DFT results

| crystal | symmetry | functional | result |
|---|---|---|---|
| Na2OsBr6 | P21/c | r²SCAN+rVV10 | largest sphere-integrated spin magnetic moment 1.24 μB; energy by which the best altermagnetic configuration is favored over the best non-altermagnetic one -4.1 meV per magnetic atom |
| Ba3CuTa2O9 | C2/m | r²SCAN+U | largest sphere-integrated spin magnetic moment 0.75 μB |
| magnesium cobalt pyrophosphate | P21/c | r²SCAN+U | largest sphere-integrated spin magnetic moment 2.64 μB; average spin splitting in the highest 1 eV of occupied states 0.014 eV; mean spin-splitting energy over the first 1 eV of the unoccupied bands 0.002 eV; energy by which the best altermagnetic configuration is favored over the best non-altermagnetic one -0.1 meV per magnetic atom |
| UVI6 | C2/m | r²SCAN+U+rVV10 | largest sphere-integrated spin magnetic moment 2.62 μB |